Simulation summary

Crystal	Functional	Energy difference ΔE with respect to the starting configuration [eV]
Si: the Si(001) surface with 1 Br, 1 P and 1 Si added, structure 245e0c	PBEsol	-0.35